First-principles data

* tetragonal MnCo2Ni9 (I4/mmm), I4/mmm chemical order, 67% hetero-pairs: MACE-MPA-0 (machine-learned potential) polycrystalline transverse sound velocity 3.430 km s⁻¹, Debye temperature from elastic constants 510.0 K
* trigonal Fe3Al2Si (P-3m1): PBEsol polycrystalline transverse sound velocity 4.542 km s⁻¹, Debye temperature from elastic constants 675.8 K
* tetragonal NpSbSe (P4/nmm): PBEsol polycrystalline transverse sound velocity 2.176 km s⁻¹, Debye temperature from elastic constants 250.2 K
* monoclinic Cu2SiSeS2 (Cc): r2SCAN polycrystalline transverse sound velocity 2.870 km s⁻¹, Debye temperature from elastic constants 362.0 K
* monoclinic ordered AgAlS0.5Te1.5 (Pc), P1 chemical order, 42% hetero-pairs: PET-OMat-S (machine-learned potential) polycrystalline transverse sound velocity 1.833 km s⁻¹, Debye temperature from elastic constants 199.6 K
* monoclinic SrCr2O5 (P21/m): PBEsol polycrystalline transverse sound velocity 3.006 km s⁻¹, Debye temperature from elastic constants 427.2 K
* tetragonal BaEu4Y4 (I4/mmm): PBEsol polycrystalline transverse sound velocity 1.565 km s⁻¹, Debye temperature from elastic constants 158.7 K
* hexagonal YAgAl (P-6m2): r2SCAN polycrystalline transverse sound velocity 2.807 km s⁻¹, Debye temperature from elastic constants 333.6 K
* orthorhombic TaZr2C (Cmmm), fixed TaTi2C cell: PBEsol polycrystalline transverse sound velocity 2.881 km s⁻¹, Debye temperature from elastic constants 399.9 K
* monoclinic Bi2YS4Cl (C2/m), fixed Bi2InS4Cl cell: PBEsol polycrystalline transverse sound velocity 2.334 km s⁻¹, Debye temperature from elastic constants 273.7 K
* tetragonal FeIr2Al4 (P4/mmm): MACE-MPA-0 (machine-learned potential) polycrystalline transverse sound velocity 3.315 km s⁻¹, Debye temperature from elastic constants 451.1 K
* tetragonal AgFe2SbTe4 (I-42m): PBEsol (remark: not the ground state) polycrystalline transverse sound velocity 1.264 km s⁻¹, Debye temperature from elastic constants 138.4 K
* orthorhombic NaSe (sodium diselenide) (Cmce): LDA (remark: doubtful: it relaxed to a cell whose proportions differ from the given one's by over 8%) polycrystalline transverse sound velocity 1.863 km s⁻¹, Debye temperature from elastic constants 223.3 K
* Co2VSi2 (I4/mmm), on the lattice of Co2ZrSi2: PBEsol polycrystalline transverse sound velocity 3.097 km s⁻¹, Debye temperature from elastic constants 435.6 K
* rhombohedral Sc4PtCo2Ga (R-3m): PBEsol polycrystalline transverse sound velocity 2.654 km s⁻¹, Debye temperature from elastic constants 348.8 K
* Pd5Cu3 (I4mm): PBEsol (remark: doubtful) polycrystalline transverse sound velocity 2.332 km s⁻¹, Debye temperature from elastic constants 328.8 K
* tetragonal Mn4FePtPd4 (P4mm): PBEsol (remark: not the ground state) polycrystalline transverse sound velocity 2.447 km s⁻¹, Debye temperature from elastic constants 338.2 K
* tetragonal Fe3AlSiGe (P4/nmm): PET-OMat-S (machine-learned potential) polycrystalline transverse sound velocity 3.710 km s⁻¹, Debye temperature from elastic constants 547.8 K
* orthorhombic Pd6AlSb (Cmmm): PET-OMAD-S (machine-learned potential) polycrystalline transverse sound velocity 2.456 km s⁻¹, Debye temperature from elastic constants 332.3 K
* monoclinic ordered Mg0.25Cd0.25Zn0.5Se0.5S0.5 (Cm): r2SCAN polycrystalline transverse sound velocity 2.274 km s⁻¹, Debye temperature from elastic constants 265.8 K
* La2YIn3Te6 (C2/m): r2SCAN polycrystalline transverse sound velocity 1.780 km s⁻¹, Debye temperature from elastic constants 177.6 K
* MgZn3S2Se2 (Cmm2): PBEsol polycrystalline transverse sound velocity 2.481 km s⁻¹, Debye temperature from elastic constants 297.2 K
* orthorhombic CoRhAs2 (Pmc21): r2SCAN polycrystalline transverse sound velocity 2.941 km s⁻¹, Debye temperature from elastic constants 402.4 K
* cubic Ca3HgO (Pm-3m), fixed Ca3ZnO cell: PBEsol (remark: doubtful) polycrystalline transverse sound velocity 2.623 km s⁻¹, Debye temperature from elastic constants 311.0 K